Computed values

| compound | case | method | remark | IR intensity per cell with the field normal to the surface [km/mol] |
|---|---|---|---|---|
| clean Si(001)-(2×1) surface | band of the scissor of SiH2 bonded to two Si (one mode per cell) at the reacting site after the step SiH2(g) → SiH2* (at the two atoms of one dimer (bare Si and bare Si)), 2.4 nm² cell | DFT-PBEsol | not checked against measurements; the product may have lower forms | 52 |
| SiO2 (amorphous, surface OH: 4.1 nm⁻²) | band of the bend of CH bonded to two C and Hf (mixed with the C-C stretch of CH bonded to two C and Hf; the highest in wavenumber of 6 such; 2 modes per cell) at the reacting site after the step O-H* + O-Hf(C5H5)(NMe2)2* → (O)2Hf(C5H5)(NMe2)* + HNMe2 (earlier: HfCp(NMe2)3 binds at O-H and loses NMe2 as HNMe2), 1.5 nm² cell | DFT-PBEsol | not checked against measurements; one small patch, and a learned potential made the glass; the product may have lower forms | 1.0 |
| bare (0001) surface of β-Si3N4 | band of the rock of CH3 bonded to C (mixed with the rock of CH3 bonded to N; rock of CH2 bonded to C and N; the 2nd highest in wavenumber of 4 such; 3 modes per cell) at the reacting site after the step Hf(NEtMe)4 → Hf(NEtMe)3* + NEtMe*, 1.5 nm² cell | r²SCAN+rVV10 | not checked against measurements; the product may have lower forms | 2.0 |
| clean α-Al2O3(0001) surface | band of the C-H stretch of CH3 bonded to N (the 2nd highest in wavenumber of 3 such; 2 modes per cell) at the reacting site after the step SiMe3(NMe2) → SiMe3* + NMe2*, 1.4 nm² cell | DFT-PBEsol | not checked against measurements; the product may have lower forms | 94 |